| crystal | symmetry | method | remark | conduction-band effective mass [m0] |
|---|---|---|---|---|
| LaLu5Nb2O14 | C2/m | GGA-PBEsol | doubtful | 2.22 |